Simulation summary

NiAgCu2 [P2_1/m], -2% (010) biaxial strain by PET-MAD-S 1.6 (machine-learned potential) -> total energy per atom referenced to zero strain 8.651 meV atom⁻¹, average of the two in-plane principal stresses (tension taken as positive) -5.205 GPa
ordered Hf0.5Ti0.5O2 [Pmmm], applied [100]–[001] shear of +6.75% by HSE06 -> calculated minimum vertical band gap 3.357 eV
ThAl2 [P6/mmm], +2.4% uniaxial strain along [0001] by r2SCAN (remark: doubtful) -> average Fermi velocity 4.662 10⁵ m/s
TeSe [P3_221], +1.6% (0001) biaxial strain by GW (G₀W₀@PBE) -> calculated bandgap 0.55 eV [measured: unstrained Se0.5Te0.5 (alloy, P3121): optical gap = 0.75 eV (approximate, nominal composition, optical absorption)]
fcc Cu by PBEsol -> DOS within ~0.2 eV of EF 0.298 states/eV per atom, average Fermi velocity 10.94 10⁵ m/s, Voigt–Reuss–Hill shear modulus 58.55 GPa, E_VRH 157.2 GPa, second-order elastic constant C11 205.7 GPa, second-order elastic constant C12 145.9 GPa [measured: shear modulus = 46 GPa (99.90% pure), Young's modulus = 124 GPa (wire), C11 = 168.3 GPa (fcc), C12 = 121.4 GPa (cubic, single crystal, 298 K)]
Pt3Al [Pm-3m] by RPBE -> DOS within ~0.2 eV of EF 0.671 states/eV per atom, average Fermi velocity 3.880 10⁵ m/s
ordered PbS0.5Se0.5, 2D sheet, in-plane strain: +1.5%, biaxial by PBE0@PBE (remark: doubtful) -> EA 2.69 eV
NbMoS3Se [P3m1], at 1 gigapascals by rev-vdW-DF2 -> DOS within ~0.2 eV of EF 0.469 states/eV per atom
BiVS4 [P2/m], fixed BiVSe4 cell by LDA -> total magnetic moment per atom 0.01 μ_B/atom
Ga2AlAs3 [P3m1], under uniaxial strain of +2% in the [11-20] direction, other dimensions fixed by MACE-MPA-0 (machine-learned potential) (remark: without LO-TO splitting) -> highest phonon wavenumber at q = 0 (without LO–TO splitting) 326 1/cm
W5Ge3 [P63/mcm] by PBE -> formation enthalpy 0.31 eV per atom
Pd3Nb2S8 [Pbam] by PET-OMat-S+D3(BJ) (machine-learned potential) -> lowest Γ-point phonon frequency excluding acoustic modes (imaginary reported as negative) 33.90 1/cm